{"compound": "tetragonal (P42/nmc) ZrO2 co-doped with 3.12 at.% Ba and 6.25 at.% Ta (cation basis)", "system": "zero pressure, one Zr29Ta2BaO64 SQS", "method": "r2SCAN+rVV10", "unit-cell volume per cation site [Å3]": 34.21}
{"compound": "wurtzite-structure GaN with 18.8% cation-site occupancy by germanium and 6.25% charge-compensating metal-site vacancies", "system": "no applied stress, one quasirandom Ga36Ge9N48 supercell, lowest-energy route found for polarity inversion of 48 f.u., path unconstrained", "method": "r2SCAN+rVV10", "volume per cation site at the transition state [Å3]": 22.89, "transition-state c/a ratio": 1.644, "calculated electronic band gap (at the transition state) [eV]": 1.60}